crystal; space group; system; method; remark; result
decomposition of adsorbed RhCl(CO) to adsorbed RhCl and adsorbed CO on Rh(211) with 15.0 preadsorbed O atoms per nm²; -; slab cell with a surface area of 1.07 nm²; RPBE//rev-vdW-DF2; "this method puts whole depositions too far uphill; the surface itself rearranges; the layer rearranges into a higher form than its reference, and a lower one may exist; an adsorbed state may be short-lived; the search may have missed a lower arrangement of the layer"; reaction energy with each species adsorbed separately 1.07 eV
HfO2; Pca21; Zr on Hf's site next to interstitial O, charge -1, spin 1/2, about C1 symmetry, nucleus: Hf with 8 O at 2.06 to 2.48 Å, 2.1 Å from the atom with the most spin; DD-PBE0 on HSE06 geometries; "this charge is never the stable one; the electron may be partly the host's own"; net unpaired spin inside the atomic Voronoi polyhedron -0.012 electrons